First-principles data

Hf3Ti4N7 (space group I4mm) by r2SCAN+SOC -> density of states within about 0.4 eV of the Fermi energy 0.392 states/eV per atom
Pt6Ni5P (space group Immm), (001) surface plane, 11.5 Å thick by BEEF-vdW -> density of states within about 0.2 eV of the Fermi energy 1.287 states/eV per atom, spin polarisation near the Fermi level -46.95 %, highest spin moment of any atom 0.795 μ_B
Rb4GaI5 (space group I4), (110) surface, 15.9 Å film by DFT-LDA (remark: doubtful: it includes the strain energy of another functional's geometry) -> surface energy σ 0.2 J m-2
YS2 (yttrium disulfide) (space group P2_1/c), (001) surface plane, 7.7 Å thick by HSE -> electron affinity (EA) 3.9 eV
AgAuCl4 (space group C2/c), sheet, 2 layers by rVV10 -> ionisation energy 6.9 eV
Ca3Sn (space group P63/mmc) by PET-MAD-S 1.6 (machine-learned potential) -> c44 22.31 GPa, Poisson's ratio νH in the Hill approximation 0.221, longitudinal wave speed cL in a polycrystal 4.251 km s⁻¹, isotropic aggregate VS 2.543 km s⁻¹, Debye temperature from elastic constants 266.2 K
TiV2Ir (space group F-43m), Cr-on-vanadium substitution (next to 4 Ti and 4 V), sublattice concentration 1/16 by r2SCAN+rVV10 -> density of states within about 0.4 eV of the Fermi energy 0.750 states/eV per atom
V2SnO6 (space group P-31m), (11-20) surface, 4.9 Å film by SevenNet-l3i5 (machine-learned potential) -> surface energy σ 0.9 J m-2
TiNb3C3 (space group R3m) by GGA-PBEsol -> ΔEf -0.6 eV atom⁻¹
TaNb2, (001) film, about 10 Å thick, with Hf for the outermost Nb by SCAN+rVV10 (remark: doubtful) -> density of states within about 0.2 eV of the Fermi energy 1.167 states/eV per atom
FePd2Ni5 (space group Pbam), neutral Fe on the Ni site (site 3 of 3), 32 atoms/cell by HSE (remark: doubtful: the cells may be in different spin or electronic states, so their differences needn't come from the stated change) -> density of states within about 0.4 eV of the Fermi energy 0.297 states/eV per atom, spin polarisation near the Fermi level -42.63 %, M_tot per cell 36.67 μ_B
Ca3Al2O6 (tricalcium aluminate) (space group I4/mmm), (101) surface plane, 3.6 Å thick by r2SCAN+D4 -> calculated Eg (direct) 3.822 eV
Ga5PAs2Sb2 (space group Cm), (010) surface plane, 6.1 Å thick by HISS -> electron affinity (EA) 4.6 eV
Y3ScAl4 (space group P4/mmm), (110) surface, 7.4 Å film by GGA-PBEsol -> calculated VBM–CBM gap 0.0 eV
ZrZnInAl (space group Pmmm), Ag-on-In substitution, sublattice concentration 1/8 by HSE -> density of states within about 0.4 eV of the Fermi energy 0.237 states/eV per atom
FeCo3Pt4Ni6 (space group Pm) by EAM (force field) -> K0 179 GPa